DFT results

ordered MgTe₀.₇₅Se₀.₂₅ (space group Cm, no. 8)
functional: GLLB-SC
hole mass (harmonic mean over directions): 0.578 m_e

rock-salt sodium bromide, P = 6 GPa
functional: PBEsol
hole mass (harmonic mean over directions): 0.793 m_e
shear modulus (Hill average): 19.05 GPa
Young's modulus (Hill average): 50.44 GPa
elastic constant C11: 106.7 GPa
elastic constant C12: 18.31 GPa
observed: NaBr (Fm-3m) at ambient pressure: Young's modulus 29 GPa; NaBr (NaCl type, Fm-3m) at ambient pressure: C11 39.7 GPa (single crystal, 298 K); NaBr (rock salt, Fm-3m) at ambient pressure: shear modulus 11.41 GPa (300 K, Hill average of single-crystal constants, ultrasonic pulse); NaBr (rock-salt, Fm-3m) at ambient pressure: C12 9.7 GPa (single crystal, 293 K)

antifluorite rubidium selenide
functional: r2SCAN
remark: doubtful
hole mass (harmonic mean over directions): 2.670 m_e

wurtzite aluminum nitride
functional: PBEsol
hole mass (harmonic mean over directions): 0.651 m_e
shear modulus (Hill average): 119.3 GPa
Young's modulus (Hill average): 299.0 GPa
elastic constant C11: 379.9 GPa
elastic constant C12: 137.3 GPa
elastic constant C13: 107.2 GPa
observed: shear modulus 131 GPa, Young's modulus 308 GPa (ceramic, 298 K, dense), C11 410 GPa (wurtzite, 300 K), C12 148.5 GPa (single crystal, ultrasonic pulse-echo), C13 98.9 GPa (single crystal, ultrasonic pulse-echo)

elpasolite Cs2NaYBr6 (space group Fm-3m)
functional: r2SCAN
remark: doubtful
hole mass (harmonic mean over directions): 1.405 m_e

sellaite (magnesium fluoride)
functional: PBEsol+D3
hole mass (harmonic mean over directions): 2.916 m_e

Al1 B1 N2 (space group R3m, no. 160), +1.5% equibiaxial strain in (0001)
functional: LDA
hole mass (harmonic mean over directions): 0.845 m_e
energy relative to the unstrained cell: 6.580 meV/atom
mean in-plane stress, positive in tension: 8.785 GPa

T2-MgAl₂C₂, -1.6% equibiaxial strain in (11-20)
functional: PBEsol
remark: doubtful
hole mass (harmonic mean over directions): 0.626 m_e

zinc-blende boron arsenide, -2.4% equibiaxial strain in (001)
functional: LDA
hole mass (harmonic mean over directions): 0.230 m_e

Al1 As3 Ga2 (space group I-4m2, no. 119), +1.5% uniaxial strain parallel to [100]
functional: PBEsol
hole mass (harmonic mean over directions): 0.116 m_e
energy relative to the unstrained cell: 1.650 meV/atom
uniaxial stress, positive in tension: 1.566 GPa

Ag1 Cl4 Li3 (space group Pm-3m, no. 221)
functional: PBEsol
remark: doubtful
hole mass (harmonic mean over directions): 0.533 m_e

Au₂S (gold(I) sulfide) (space group Pn-3m, no. 224)
functional: r2SCAN
hole mass (harmonic mean over directions): 0.487 m_e

ordered In₀.₅Al₀.₅P (space group P3m1, no. 156), -1.5% equibiaxial strain in (0001)
functional: PBEsol
hole mass (harmonic mean over directions): 0.295 m_e
shear modulus (Hill average): 37.14 GPa
Young's modulus (Hill average): 96.92 GPa
elastic constant C11: 136.8 GPa
elastic constant C12: 61.28 GPa

LiF (space group Fm-3m)
functional: PBE
remark: doubtful
hole mass (harmonic mean over directions): 2.415 m_e

magnesium aluminate spinel (space group Fd-3m, no. 227), -2% uniaxial strain parallel to [001]
functional: LAK
remark: doubtful
hole mass (harmonic mean over directions): 3.724 m_e

BeMoO₄ (beryllium molybdate) (space group F-43m, no. 216)
functional: PBEsol
remark: doubtful
hole mass (harmonic mean over directions): 2.416 m_e

c-boron phosphide, P = 3 GPa
functional: GLLB-SC
hole mass (harmonic mean over directions): 0.284 m_e

periclase (magnesium oxide), P = 3 GPa
functional: PBE
hole mass (harmonic mean over directions): 0.856 m_e
shear modulus (Hill average): 127.6 GPa
Young's modulus (Hill average): 304.5 GPa
elastic constant C11: 303.3 GPa
elastic constant C12: 96.11 GPa
observed: MgO (Fm-3m) at ambient pressure: shear modulus 131 GPa, C11 293 GPa (single crystal), C12 96 GPa; MgO (cubic, Fm-3m) at ambient pressure: Young's modulus 300 GPa (polycrystal, 293 K)

ZnSiN₂ (zinc silicon nitride) (space group P3m1, no. 156), +1% equibiaxial strain in (10-10)
functional: GLLB-SC
hole mass (harmonic mean over directions): 0.803 m_e

B1 Ga1 P2 (space group P-4m2, no. 115)
functional: PBEsol
remark: doubtful: the gap is so narrow that the bands may be inverted
hole mass (harmonic mean over directions): 0.238 m_e

Ba1 Mg2 Sb2 (space group P-3m1, no. 164)
functional: PBE+D3(BJ)
hole mass (harmonic mean over directions): 0.233 m_e

Al1 B1 P2 (space group P-4m2, no. 115), P = 5 GPa
functional: PBEsol
hole mass (harmonic mean over directions): 0.313 m_e

hexagonal Na3Sb (space group P63/mmc)
functional: GLLB-SC
hole mass (harmonic mean over directions): 0.452 m_e

K1 S2 Y1 (space group R-3m, no. 166)
functional: PBEsol
hole mass (harmonic mean over directions): 0.537 m_e
shear modulus (Hill average): 30.25 GPa
Young's modulus (Hill average): 74.81 GPa
elastic constant C11: 97.18 GPa
elastic constant C12: 26.07 GPa